When rhombohedral Rb₄Ac₃BiS₈ [R3̄m, no. 166] is calculated with r²SCAN, the non-SOC r2SCAN band gap is 3.10 eV.